DFT results

We ran HSE06 on Bi at the Ti position (BiTi) in A15 Ti3Pt (site fraction 1/24) (remark: doubtful: it includes the strain energy of another functional's geometry) and found that its substitution energy is 0.87 eV.